DFT results

C<sub>7</sub>H<sub>7</sub>ClO<sub>4</sub> (P-1), ε<sub>biax</sub> = +1.5% in the (010) plane by PET-OMat-S+D3(BJ) (machine-learned potential) -> strain energy per atom 0.314 meV/atom, average in-plane normal stress (+ tensile, − compressive) 0.298 GPa
KTlBa2Br6 (R3) by PET-OMAD-S (machine-learned potential) -> volume 41.1 A^3/atom
PtI2Br (C2/c) by MACE-MPA-0 (machine-learned potential) -> volume 35.3 A^3/atom
Be1 Hg3 Se3 Te1 (Cm) by PET-OMat-S+D3(BJ) (machine-learned potential) -> ΔE<sub>f</sub> -0.19 eV per atom
TaNb2Mo8 (C2/m), -1% biaxial strain in the (001) plane by PET-OMat-S (machine-learned potential) -> volume 16.3 A^3/atom
Ba2 Cl2 P1 Tl1 (P-6m2), -2.25% strain applied along the [1-100] axis by LDA -> volume 31.6 A^3/atom
barium scandium oxide (Ba<sub>3</sub>Sc<sub>4</sub>O<sub>9</sub>) (R-3), ε<sub>biax</sub> = -3% in the (0001) plane by PBEsol0 -> calculated band-gap energy 5.66 eV
hafnium tin platinum sulfide (HfSnPtS<sub>6</sub>) (P3m1) by RPA@r2SCAN -> ΔE<sub>f</sub> -0.98 eV per atom
Mo1 Se3 Te3 W2 (P3m1), 3 GPa by r2SCAN+rVV10 -> electronic density of states near the Fermi level (within about 0.2 eV) 0.328 states/eV per atom
W-Au compound WAu<sub>4</sub> (I4/m), +2% strain applied along the [100] axis by MGGAC (remark: doubtful: the average over energy may be far from the value at the Fermi level itself, and can even change the other way) -> electronic density of states near the Fermi level (within about 0.2 eV) 0.902 states/eV per atom
Ir-Ni-Ag-Al compound IrNi<sub>3</sub>Ag<sub>6</sub>Al<sub>2</sub> (P3m1) by PBEsol -> volume 14.5 A^3/atom
ordered Ge<sub>0.125</sub>Si<sub>0.875</sub> (Cm), ε<sub>biax</sub> = +0.8% in the (010) plane by MACE-MPA-0 (machine-learned potential) -> strain energy per atom 1.452 meV/atom, average in-plane normal stress (+ tensile, − compressive) 1.387 GPa
K3Na2Br5 (I4/mmm), on the lattice of K3In2Br5 by GW (G₀W₀@r2SCAN) -> calculated band-gap energy 6.42 eV
Sc-Hf-Cu compound Sc<sub>5</sub>HfCu<sub>4</sub> (P4/mmm) by PBEsol -> elastic modulus C<sub>33</sub> 140.7 GPa, elastic modulus C<sub>44</sub> 54.14 GPa, Hill-averaged Poisson ratio 0.288, polycrystalline P-wave velocity 4.994 km s⁻¹, aggregate shear-wave velocity V<sub>S</sub> 2.724 km s⁻¹, Debye temperature from elastic constants 347.4 K
C<sub>14</sub>H<sub>24</sub>Ge<sub>2</sub> (C2/m) by rVV10 -> volume 9.8 A^3/atom
calcium iron antimonide (CaFeSb<sub>2</sub>) (P4/nmm), 3 GPa by LDA (remark: doubtful) -> magneto-crystalline anisotropy energy per atom (positive values indicate an easy axis) -0.039 meV/atom